Computed values

gas-phase reaction Ru(C2H5)Cp(CO)2 + cyclo[CH2SiH2CH2SiH2] → Ru(CH2SiH2CH2SiH2CH2CH3)Cp(CO)2, second reactant: a molecular model of a carbosilane ring of two Si; surface modeled: a low-k organosilicate by r2SCAN-D4//ωB97X-D3(BJ) (remark: not checked against measurements; part of the path wasn't followed, so the barrier may be higher) -> singlet TS enthalpy at 298 K with respect to the isolated reactants (step 1 of 2) 208.1 kJ mol⁻¹
a free-standing (10-10) film of 4 cation layers cut from wurtzite (P63mc) ZnO, bare by r2SCAN+rVV10 (remark: not checked against measurements) -> mean cation q<sub>Bader</sub> (cation layer 1 from the surface, two-face average) 1.24 e, mean cation q<sub>Bader</sub> (cation layer 2 from the surface, two-face average) 1.26 e
an isolated pair of neutral O and Ta atoms, lowest electronic state found, relative to the separate atoms by scalar-relativistic CCSD(T) (remark: not checked against measurements) -> interatomic potential energy U(r) at r = 0.2 Å 9166.4 eV, interatomic potential energy U(r) at r = 0.25 Å 5599.7 eV, interatomic potential energy U(r) at r = 0.3 Å 3634.3 eV, interatomic potential energy U(r) at r = 0.35 Å 2424.3 eV, interatomic potential energy U(r) at r = 0.4 Å 1663.3 eV, interatomic potential energy U(r) at r = 0.45 Å 1176.4 eV
Ge-doped 3C-SiC (F-43m, 7.6×10²⁰ cm⁻³, 1.56% of Si sites substituted), periodic array of neutral dopants, at the undoped r2SCAN lattice, no spin-orbit coupling by TASK on r2SCAN geometries (remark: not checked against measurements) -> v<sub>doped</sub>/v<sub>undoped</sub> (conduction band velocity, supercell folding corrected, at the filling level for one electron per dopant) 1, Bloch spectral weight of the unfolded CB where E<sub>F</sub> would lie if each dopant donated one electron 100 %, relative Ge weight in conduction-band states at the one-electron-per-dopant filling level 1.2 %, wavefunction weight of the undoped conduction band on the replaced atom, at the nominal Fermi level for one electron per impurity atom 1.1 %